Simulation summary

r2SCAN+U predicts that In<sub>2</sub>MnK<sub>2</sub>O<sub>6</sub> [C2/m] has an average K Bader charge of 0.85 e, an average Mn Bader charge of 1.99 e, an average In Bader charge of 1.89 e and an average O Bader charge of -1.25 e.

r2SCAN+rVV10 gives Sn<sub>3</sub>Rb<sub>2</sub>Cl<sub>8</sub> [C2/m] an average Rb Bader charge of 0.88 e, an average Sn Bader charge of 1.32 e and an average Cl Bader charge of -0.71 e.

DFT-r2SCAN gives Pd<sub>3</sub>Te [Fm-3m] an average Pd Bader charge of -0.10 e and an average Te Bader charge of 0.31 e.

r2SCAN+U gives NiCaBaF<sub>7</sub> [P2<sub>1</sub>/c] an average Ba Bader charge of 1.76 e, an average Ca Bader charge of 1.69 e, an average Ni Bader charge of 1.73 e and an average F Bader charge of -0.74 e.

DFT-r2SCAN gives NbLi<sub>7</sub>O<sub>6</sub> [R3] an average Li Bader charge of 0.88 e, an average Nb Bader charge of 2.82 e and an average O Bader charge of -1.50 e.

DFT-r2SCAN gives orthorhombic HoNi5Ge3 (holmium nickel germanide) [#62] an average Ho Bader charge of 1.64 e, an average Ni Bader charge of -0.20 e and an average Ge Bader charge of -0.21 e.

r2SCAN+rVV10 gives CdCa<sub>3</sub>Se<sub>4</sub> [P4/mmm] an average Ca Bader charge of 1.49 e, an average Cd Bader charge of 0.91 e and an average Se Bader charge of -1.35 e.

DFT-r2SCAN predicts that ordered NiGe<sub>0.75</sub>Si<sub>0.25</sub> [P2<sub>1</sub>/m] has an average Ni Bader charge of -0.24 e, an average Ge Bader charge of 0.17 e and an average Si Bader charge of 0.46 e.

DFT-r2SCAN predicts that La6RuRh2Pt [R3] has an average La Bader charge of 1.15 e, an average Ru Bader charge of -1.78 e, an average Rh Bader charge of -1.69 e and an average Pt Bader charge of -1.75 e.

DFT-r2SCAN predicts that GaLa<sub>4</sub>C [Cmc2<sub>1</sub>] has an average La Bader charge of 0.94 e, an average Ga Bader charge of -1.81 e and an average C Bader charge of -1.97 e.

r2SCAN+rVV10 predicts that U<sub>2</sub>PaCs<sub>2</sub>S<sub>6</sub> [C2/m] has an average Cs Bader charge of 0.81 e, an average Pa Bader charge of 2.16 e, an average U Bader charge of 1.95 e and an average S Bader charge of -1.28 e.

DFT-r2SCAN predicts that Sn<sub>3</sub>ZnAg<sub>12</sub> [P4/mmm] has an average Ag Bader charge of -0.09 e, an average Zn Bader charge of 0.33 e and an average Sn Bader charge of 0.26 e.